Simulation summary

Sb4TiZr3 (P3m1) | DFT (r2SCAN) | DOS within ~0.2 eV of EF: 0.466 states/eV per atom | G_Hill: 49.54 GPa | Hill-averaged Young's modulus: 127.1 GPa | elastic tensor component C11: 135.2 GPa | elastic tensor component C12: 69.40 GPa | elastic tensor component C13: 80.44 GPa
B4GaNP4 (R3m) | DFT (LDA) | DOS within ~0.2 eV of EF: 0.124 states/eV per atom